Silicon substituting for niobium in Nb$_{2}$N in P$\bar{3}$1m was studied in DFT-r2SCAN (remark: not checked against measurements), where its Si impurity formation energy, referenced to bulk Si and bulk Nb equals 2.81 eV.
O trapped at a vacancy of Al in Ni3Al in Pm-3m (O next to 4 Ni and 1 Al, including the vacancy's formation, O taken from H2O with release of H2, removed Al referred to the pure element) was studied in PBEsol on rescaled r²SCAN geometries (remark: not checked against measurements; run without spin, though r2SCAN would give the crystal moments), where its solution energy without ZPE correction equals 5.12 eV and its energy of dissolution (r2SCAN ZPVE included) equals 4.91 eV.
Within PBEsol on r²SCAN geometries, copper substituting for tungsten in W$_{2}$C in P$\bar{3}$1m (remark: not checked against measurements) is found to have a Cu impurity formation energy, referenced to bulk Cu and bulk W of 1.30 eV.
One HF molecule in non-crystalline SiBCN with 8 atom % H (represented by Si$_{28}$B$_{24}$N$_{54}$C$_{8}$H$_{10}$) (min.-energy site, 1 cell, d(center–nearest atom) = 2.56 Å in pristine glass, min. contact d(H···N) = 1.70 Å) was studied in r²SCAN+rVV10 (remark: not checked against measurements; the glass is a bond-switching model; for the intact gas, which may also react with the glass), where its E$_{sol}$ (vs. free gas, < 0 if bound) equals -0.78 eV and its E$_{sol}$(with ZPE) − E$_{sol}$(without ZPE) equals 0.06 eV.
An interstitial sulfur atom in IrAl in Pm$\bar{3}$m (lowest-energy site, S coordinated by 2 Al and 3 Ir, S from H$_{2}$S with H$_{2}$ as by-product) was studied in r²SCAN+rVV10 on rescaled r²SCAN geometries (remark: not checked against measurements; the real crystal is probably full of vacancies, unlike this ideal one; the small cell strains the interstitial, raising its energy), where its solution energy without ZPE correction equals 6.99 eV and its energy of dissolution (r2SCAN ZPVE included) equals 6.93 eV.
Within r²SCAN+rVV10, one H2 molecule in amorphous-phase Al$_{3}$O$_{3}$N (min.-energy site, 1 cell, d(center–nearest atom) = 2.54 Å in pristine glass, min. contact d(H···O) = 2.24 Å) (remark: not checked against measurements; a learned potential made the glass; for the intact gas, which may also react with the glass) is found to have an E$_{sol}$ (vs. free gas, < 0 if bound) of 0.03 eV and an E$_{sol}$(with ZPE) − E$_{sol}$(without ZPE) of 0.14 eV.
an excess Pd atom in non-crystalline Ta$_{4}$N$_{5}$ (initially placed in the largest voids and relaxed, averaged over sites) was studied in RPBE on r²SCAN geometries (remark: not checked against measurements; a learned potential made the glass; the glass settled further at some sites), where its formation energy with μ_Pd = E(bulk Pd) equals 0.68 eV.
Within PBEsol on r²SCAN geometries, an interstitial cobalt atom in NbB$_{2}$ in P6/mmm (remark: not checked against measurements; it pushes an atom of B off its site) is found to have a heat of solution of Co from bulk cobalt of 4.52 eV.
One Kr atom in densified SiO$_{2}$ glass (min.-energy site, 1 cell, d(center–nearest atom) = 2.95 Å in pristine glass, min. contact d(Kr···O) = 3.03 Å) was studied in PBE0-D3(BJ) on r²SCAN+rVV10 geometries (remark: not checked against measurements; the glass is a bond-switching model), where its E$_{sol}$ (vs. free gas, < 0 if bound) equals -0.01 eV.
Within PBE0-D3(BJ) on r²SCAN+rVV10 geometries, one CH4 molecule in Si$_{44}$N$_{62}$H$_{26}$ supercell representing amorphous SiN:H with 20 at% H (lowest-energy site in one cell, centered 2.1 Å from the nearest atom of the pristine glass, shortest H–H contact 1.76 Å) (remark: not checked against measurements; the glass is a bond-switching model) is found to have an E$_{sol}$ (vs. free gas, < 0 if bound) of 0.20 eV.
Within PBEsol on r²SCAN geometries, an interstitial molybdenum atom in TaN in P$\bar{6}$m2 (remark: not checked against measurements; a lower, disordered structure isn't counted) is found to have a heat of solution of Mo from bulk molybdenum of 13.39 eV.
Within DFT-r2SCAN, an extra Li atom in amorphous MgSiO3 (charge +1, Fermi level at mid-gap, mean over cells' lowest sites) (remark: not checked against measurements; a learned potential made the glass; the glass settled further in some cells) is found to have a formation energy with μ_Li = E(bulk Li) of -2.48 eV and an insertion energy relative to an isolated Li atom of -4.06 eV.
An interstitial cobalt atom in NbN in P$\bar{6}$m2 was studied in PBEsol on r²SCAN geometries (remark: not checked against measurements), where its heat of solution of Co from bulk cobalt equals 5.75 eV.
Ar at a vacancy trap on the Al sublattice of Al$_{3}$Sc in Pm$\bar{3}$m (Ar adjacent to 4 Sc and 8 Al, E$_{f}$(vacancy) included, reference states: Ar gas for the solute, pure Al for the removed atom) was studied in RPBE on rescaled r²SCAN geometries (remark: not checked against measurements), where its solution energy without ZPE correction equals 5.71 eV and its energy of dissolution (r2SCAN ZPVE included) equals 5.74 eV.
Within optB86b-vdW on r²SCAN geometries, interstitial Al in TiN in Fm-3m (remark: not checked against measurements) is found to have a heat of solution of Al from bulk aluminum of 7.88 eV.
Within r²SCAN+rVV10, one HF molecule in non-crystalline silicon oxycarbide containing 9 atom % C but no H (simulation cell Si$_{42}$C$_{10}$O$_{64}$) (min.-energy site, 1 cell, d(center–nearest atom) = 2.61 Å in pristine glass, min. contact d(H···O) = 1.69 Å) (remark: not checked against measurements; the glass is a bond-switching model; for the intact gas, which may also react with the glass) is found to have an E$_{sol}$ (vs. free gas, < 0 if bound) of -0.53 eV and an E$_{sol}$(with ZPE) − E$_{sol}$(without ZPE) of 0.08 eV.
Within PBEsol on r²SCAN geometries, ruthenium substituting for molybdenum in Mo$_{2}$C in Pbcn (rich limits from the elemental reference phases or the onset of spontaneous vacancy formation, neglecting secondary compound phases) (remark: not checked against measurements) is found to have a solution energy of Ru under Mo-rich conditions, relative to bulk Ru of 0.89 eV and a solution energy of Ru under C-rich conditions, relative to bulk Ru of 0.58 eV.
One Ne atom in amorphous-phase Nb$_{2}$O$_{5}$ (min.-energy site, 1 cell, d(center–nearest atom) = 2.61 Å in pristine glass, min. contact d(Ne···O) = 2.67 Å) was studied in PBE0-D3(BJ) on r²SCAN+rVV10 geometries (remark: not checked against measurements; a learned potential made the glass), where its E$_{sol}$ (vs. free gas, < 0 if bound) equals 0.05 eV.
Within rev-vdW-DF2 on r²SCAN+rVV10 geometries, one triplet O2 molecule in organosilicate glass (SiCOH) with CH2 as a quarter of its bridges (modelled as Si32C16O48H32) (at one cell's lowest site, centred 2.33 Å from the nearest atom of the undisturbed glass, closest contact O to H 2.52 Å) (remark: not checked against measurements; the glass is a bond-switching model; the search can miss sites where the gas takes an electron or reacts) is found to have an E$_{sol}$ (vs. free gas, < 0 if bound) of -0.19 eV.
Interstitial C in Ni2Si in Pnma (most stable site, C next to 2 Si and 4 Ni, C taken from diamond) was studied in RPBE on rescaled r²SCAN geometries (remark: not checked against measurements), where its solution energy without ZPE correction equals 2.61 eV.
Within HSE06 on r²SCAN geometries, a-SiO$_{2}$ with one OH per six Si and one extra Cu atom (in charge state -1, E$_{F}$ = (E$_{VBM}$ + E$_{CBM}$)/2, averaged over the most favourable site per cell) (remark: not checked against measurements; the glass is a bond-switching model) is found to have an insertion energy relative to an isolated Cu atom of 0.44 eV.
Within r²SCAN on r²SCAN+rVV10 geometries, one Ar atom in amorphous-phase HfSiO$_{4}$ (min.-energy site, 1 cell, d(center–nearest atom) = 2.76 Å in pristine glass, min. contact d(Ar···O) = 2.81 Å) (remark: not checked against measurements; a learned potential made the glass) is found to have an E$_{sol}$ (vs. free gas, < 0 if bound) of 0.23 eV.
an isolated Mg atom dissolved interstitially in an amorphous Si-rich SiN:H dielectric (H atomic fraction 13%) (in charge state +2, E$_{F}$ = (E$_{VBM}$ + E$_{CBM}$)/2, averaged over the most favourable site per cell) was studied in DFT-r2SCAN (remark: not checked against measurements; the glass is a bond-switching model), where its formation energy with μ_Mg = E(bulk Mg) equals 0.79 eV and its insertion energy relative to an isolated Mg atom equals -0.92 eV.
Within HSE06 on r²SCAN geometries, an excess Zn atom in non-crystalline Al$_{3}$O$_{3}$N (charge state 0, averaged over the lowest-energy site in each cell) (remark: not checked against measurements; a learned potential made the glass) is found to have an insertion energy relative to an isolated Zn atom of 1.13 eV.
Within PBEsol on rescaled r²SCAN geometries, C at a vacancy trap on the Si sublattice of TiSi$_{2}$ in Fddd (C coordinated by 3 Si and 1 Ti, vacancy formation energy included, C referenced to diamond and removed Si to elemental Si) (remark: not checked against measurements) is found to have a solution energy without ZPE correction of 3.41 eV.
Within PBE0-D3(BJ) on r²SCAN+rVV10 geometries, one He atom in amorphous-phase TiO$_{2}$ (min.-energy site, 1 cell, d(center–nearest atom) = 2.49 Å in pristine glass, min. contact d(He···O) = 2.52 Å) (remark: not checked against measurements; a learned potential made the glass) is found to have an E$_{sol}$ (vs. free gas, < 0 if bound) of 0.10 eV.
Within PBEsol on r²SCAN geometries, ruthenium substituting for silicon in NiSi in Pnma (rich limits from the elemental reference phases or the onset of spontaneous vacancy formation, neglecting secondary compound phases) (remark: not checked against measurements) is found to have a solution energy of Ru under Ni-rich conditions, relative to bulk Ru of 1.51 eV and a solution energy of Ru under Si-rich conditions, relative to bulk Ru of 2.69 eV.
an excess Mo atom in non-crystalline AlN (in charge state +4, E$_{F}$ = (E$_{VBM}$ + E$_{CBM}$)/2, averaged over the most favourable site per cell) was studied in DFT-r2SCAN (remark: not checked against measurements; a learned potential made the glass), where its formation energy with μ_Mo = E(bulk Mo) equals 5.69 eV and its insertion energy relative to an isolated Mo atom equals 0.07 eV.
B at a vacancy trap on the Al sublattice of CoAl in Pm$\bar{3}$m (B coordination: 8 Co + 6 Al, vacancy E$_{f}$ included, B ref.: B$_{2}$H$_{6}$ with H$_{2}$ evolved, Al ref.: pure element) was studied in DFT-r2SCAN (remark: not checked against measurements; run without spin, though r2SCAN would give the crystal moments), where its solution energy without ZPE correction equals 2.37 eV and its heat of solution with zero-point correction equals 1.97 eV.
One HCl molecule in organosilicate glass (SiCOH) with one methyl group to three Si (modelled as Si30C10O55H30) (at one cell's lowest site, centred 2.85 Å from the nearest atom of the undisturbed glass, closest contact H to O 1.98 Å) was studied in PBE0-D3(BJ) on r²SCAN+rVV10 geometries (remark: not checked against measurements; the glass is a bond-switching model), where its E$_{sol}$ (vs. free gas, < 0 if bound) equals -0.44 eV.
Within HSE06 on r²SCAN geometries, an interstitial Cu atom in normal-density a-SiO$_{2}$ generated by bond switching (charge state 0, averaged over the lowest-energy site in each cell) (remark: not checked against measurements; the glass is a bond-switching model) is found to have an insertion energy relative to an isolated Cu atom of 0.15 eV.
Within DFT-r2SCAN, an excess Mg atom in non-crystalline TaN (initially placed in the largest voids and relaxed, averaged over sites) (remark: not checked against measurements; a learned potential made the glass; the glass settled further at some sites) is found to have a formation energy with μ_Mg = E(bulk Mg) of 0.30 eV.